Sc at the Σ13 (431)[-111] STGB in bcc Mo, solute coverage of one atom per 1.01 nm²
functional: DFT-PBEsol
remark: the same calculation in r2SCAN missed its lab check
solute segregation energy to the lowest-energy site from a substitutional site in bulk Mo (negative if bound): -0.66 eV